Calculated properties

* rutile SnO2, manganese dopant on a tin site (Mn_Sn), charge -1, S = 2, approximately C2h symmetry: HSE net spin on all the Mn atoms 3.81 electrons, net spin on all the O atoms 0.16 electrons, net spin on all the Sn atoms 0.03 electrons
* 4H-SiC (space group P63mc), tungsten dopant on a silicon site (W_Si), 4H structure, defect on Si_k with net charge +1 and 1 unpaired electron, carrier scattering not included, mean over crystal directions: PBEsol (partly with r²SCAN force constants) + T-matrix and Boltzmann transport (remark: the same calculation in r2SCAN missed its lab check on dopants that give free carriers; the defect's scattering is probably a little low; leaves out scattering by the defect's spin or reorientation; rough, as its electronic state depends on the k-points; the force constants are rough; sensitive to a small gap between the defect's levels) lattice thermal conductivity at 300 K (1e17 defects/cm³) 416 W/(m K), lattice thermal conductivity at 300 K (1e18 defects/cm³) 362 W/(m K), lattice thermal conductivity at 300 K (1e19 defects/cm³) 231 W/(m K), lattice thermal conductivity at 300 K (1e20 defects/cm³) 91.7 W/(m K)
* borophosphosilicate glass with three B and two P to 14 Si (modelled as Si28B6P4O75), reaction B-O + H2S → B-SH + H-O of one molecule with one B-O bond, at one 1.38 Å bond picked as typical, with the attacked B bonded to 3 O, and the leaving O to 1 B and 1 P at an angle of 142° to the bond, before the molecule comes: r²SCAN+rVV10 (remark: the glass is a bond-switching model) Bader charge of the attacked B 2.43 e, Bader charge of the leaving O -1.59 e
* α-cristobalite SiO2(101) with 4.9 Q³ silanols/nm², Si atom (in C10H28GeO2SbSi2; bonded to 3 C and Sb; one of 2 alike) of the adsorbed product of the step O-Ge(OEt)3* + Sb(SiMe3)3 → O-Ge(OEt)2(Sb(SiMe3)2)* + SiMe3(OEt) (earlier: Ge(OEt)4 binds at O-H and loses OEt as EtOH), surface coverage 0.61 nm⁻²: r²SCAN ΔSCF on r²SCAN+rVV10 geometries (remark: not checked against measurements; the product may have lower forms) initial-state part of the Si 2p3/2 shift (relative to Si bonded to 3 C and Sb in gaseous Sb(SiMe3)3) 1.02 eV
* (100) face of bare copper, ordered monolayer of the carboxylic acid C7HF5O2 (R-COOH → RCOO* + ½ H2, R = pentafluorophenyl), coverage 3.94 molecules nm⁻², 2 per surface cell: BEEF-vdW on rev-vdW-DF2 geometries (remark: not checked against measurements) reaction energy per molecule (from the uncoated surface and the gas, negative if favourable) -1.16 eV, work function of the uncoated surface 4.74 eV
* HNMe2 adsorbed on bare Nb(110), adsorbed as the whole molecule, 0.81 per square nanometre: vdW-DF2 shortest bond from adsorbate N to surface Nb 2.48 Å
* loss of one O atom from adsorbed COOH to the Ir(100) surface, leaving COH* and O*: harmonic transition-state theory on optB88-vdW//rev-vdW-DF2 (remark: the same calculation in rev-vdW-DF2 missed its lab check on barriers) log10 of the forward rate constant in s⁻¹ (200 °C) 4.3, log10 of the forward rate constant in s⁻¹ (300 °C) 5.8, log10 of the forward rate constant in s⁻¹ (400 °C) 6.8, log10 of the backward rate constant in s⁻¹ (300 °C, per site at unit coverages) 7.1
* lone magnesium adatom on the bare (-111) facet of monoclinic-phase HfO2, without surface reaction: r²SCAN+rVV10 (remark: this method missed its lab check; rests on an intact structure that is metastable against reacting with the surface) binding energy against the free atom (positive if bound) 0.99 eV
* free-standing (101) slab of polar orthorhombic (Pca21) ZrO2 with 12 cation layers, polar axis: c, adsorbates: none, face labels: as-cut polarization: r²SCAN+rVV10 (remark: not checked against measurements; the film left that phase as it relaxed, and what it became depends on the search) effective coordination number in cation layer 2 (counted from the polarization's positive face) 6.6
* hydrolytic Si–N scission mediated by aqueous NH3 in a Si(NH2)2F-N(SiH3)2 cluster representing silicon nitride, 3 additional explicit water molecules, 1 M etchant, associative mechanism: ωB97M-V/C-PCM//B3LYP-D4 (remark: this method missed its lab check; probably overstates the barrier, as another protonated group would leave first; ωB97M-V's Si-N barriers are far below those from measured etch rates) Gibbs energy barrier at 25 °C (largest rise from the reactants or any minimum reached first) 78.1 kJ/mol, log10 of the Eyring rate per bond in s⁻¹ (25 °C, 1 mol/L of etchant) -0.9
* the reaction Si2H6* → 2 SiH3* on Rh(211) precovered with 5.6 Cl per nm², 1.07 nm² cell: optB88-vdW//rev-vdW-DF2 (remark: the same calculation in rev-vdW-DF2 missed its lab check on clean surfaces' barriers; an adsorbed state may be short-lived; only a state on top of the layer, and a chemisorbed one may have been missed; it may split as it lands; the path may rise further; only an estimate, as no saddle converged) activation barrier from the adsorbed reactant 0.00 eV
* atomic nitrogen incorporated interstitially just below the (100)-oriented Mo surface, adsorbate density 10.1 N nm⁻² (8/cell), lowest-energy subsurface position of the weakest-bound atom for depths down to 2.15 Å, remaining adsorbates on the surface: rev-vdW-DF2 (remark: this method missed its lab check on pure metals) energy relative to N on the surface 1.67 eV
* amorphous In-Ga-Zn oxide (In:Ga:Zn = 2:1:3), Zn atom (bonded to 4 O at 1.92 to 2.05 Å), defect-free, quenched sample 6: LAK on r²SCAN geometries (remark: such values missed their lab check; a learned potential made the glass) quadrupole coupling C_Q of ⁶⁷Zn 15.3 MHz
* H interstitial in amorphous In-Ti-O (In:Ti = 5:1), site-averaged: DD-PBE0 + transition-state theory with r²SCAN prefactors (remark: a learned potential made the glass; not checked against measurements; leaves out hops that are too fast for the theory, which lowers the mean) log10 of the lowest-barrier hop's rate per second (charge +1, the proton moves to another O, at 100 °C) 3.6, log10 of the lowest-barrier hop's rate per second (charge +1, the proton moves to another O, at 250 °C) 6.4, log10 of the lowest-barrier hop's rate per second (charge +1, the proton moves to another O, at 400 °C) 8.0
* bare tetragonal SrTiO3(001), TiO2-ended, ordered monolayer of the amine C8H19N (R-NH2 → RNH2*, R = octyl), coverage 3.3 molecules nm⁻², 1 per surface cell: BEEF-vdW on rev-vdW-DF2 geometries (remark: not checked against measurements) reaction energy per molecule (from the uncoated surface and the gas, negative if favourable) -1.43 eV
* gaseous ReOCl2, name: dichlorooxorhenium: binary-encounter-Bethe (BEB) theory on G0W0 levels//ωB97X-D3(BJ) (remark: not checked against measurements) total electron-impact ionization cross section at 10 eV 0.179 Å², total electron-impact ionization cross section at 12 eV 0.603 Å², total electron-impact ionization cross section at 15 eV 1.95 Å², total electron-impact ionization cross section at 20 eV 5.11 Å², total electron-impact ionization cross section at 30 eV 9.22 Å², total electron-impact ionization cross section at 50 eV 12.5 Å²